Y₃AlN [Pm-3m] / LDA / formation energy per atom: -1.13 eV per atom
InGa₆As₄Sb₃ [Cm] / MACE-MPA-0 (machine-learned potential) / formation energy per atom: -0.22 eV per atom
CaPtGa [P63/mmc] / HSE06 (remark: doubtful: it includes the strain energy of another functional's geometry) / formation energy per atom: -0.91 eV per atom
Y2NiZn [P4/mmm] / HSE06 / formation energy per atom: -0.38 eV per atom
NaCuS [F-43m] / mBEEF / formation energy per atom: -0.55 eV per atom
Zn₂InN [P6₃/mmc] / HSE06 (remark: doubtful: it includes the strain energy of another functional's geometry) / formation energy per atom: 0.25 eV per atom
Mo3In [Pm-3n] / HSE06 / formation energy per atom: 0.19 eV per atom
BaAgAl₂ [R-3m] / MS2 (remark: doubtful: it includes the strain energy of another functional's geometry) / formation energy per atom: -0.22 eV per atom
Zr₄C₂SSe [P-6m2] / r2SCAN / formation energy per atom: -1.51 eV per atom
Mg3ZnSe2Te2 [C2] / r2SCAN / formation energy per atom: -1.10 eV per atom
NaAuF₂ [P6₃/mmc] / r2SCAN / formation energy per atom: -1.68 eV per atom
BaCaZnS₃ [Cmcm] / PET-OMat-S (machine-learned potential) / formation energy per atom: -1.67 eV per atom
B5N3Sb2 [Imm2] / PBEsol / formation energy per atom: -0.08 eV per atom
MgHgSiGeAs₄ [I-4] / PBEsol / formation energy per atom: -0.13 eV per atom
ScGaN₂ [Pmmn] / PBEsol / formation energy per atom: -1.08 eV per atom
MnPd₂Ga [Fm-3m] / r2SCAN / formation energy per atom: -0.60 eV per atom [observed: formation enthalpy = -218 kJ/mol (L21)]